DFT results

[LDA] 3-layer InSe with AbbA BccB CaaC stacking, site order bottom to top, uppercase = anion, symmetric double-gate doping, T_el = 300 K, fixed ions, ΔV = V_vac(top) − V_vac(bottom), each extrapolated to the midplane of the outermost atoms (remark: the same calculation in r2SCAN+rVV10 missed its lab check): electrostatic potential step with 3×10¹³ holes per cm² = -23.0 mV, electrostatic potential step with 1×10¹³ holes per cm² = -24.7 mV, electrostatic potential step with 0.3×10¹³ holes per cm² = -25.5 mV, electrostatic potential step with no carriers = -25.8 mV, electrostatic potential step with 0.3×10¹³ electrons per cm² = -28.2 mV, electrostatic potential step with 1×10¹³ electrons per cm² = -32.3 mV
[r²SCAN+rVV10] a bilayer of MoSSe (S-Mo-Se from the bottom) on MoSSe (Se-Mo-S from the bottom) in AbA BcB stacking, sites lettered from the bottom, anions in capitals, doped by two symmetric gates, carriers at 300 K, atoms held fixed, steps are vacuum above minus below, each extrapolated to the plane midway between the outermost atoms (remark: this method missed its lab check): electrostatic potential step with 3×10¹³ holes per cm² = -52.7 mV, electrostatic potential step with 1×10¹³ holes per cm² = -61.2 mV, electrostatic potential step with 0.3×10¹³ holes per cm² = -64.6 mV, electrostatic potential step with no carriers = -66.1 mV, electrostatic potential step with 0.3×10¹³ electrons per cm² = -48.3 mV, electrostatic potential step with 1×10¹³ electrons per cm² = -30.8 mV